Calculated properties

DFT (r2SCAN) gives triclinic Ge2Sn3SiC6 in P1, No. 1 (remark: doubtful: the cell and its end members may not have kept one structure) a ΔH_mix relative to GeSi2C3 (Cm) and GeSn2C3 (Cm) of 110.8 meV per atom.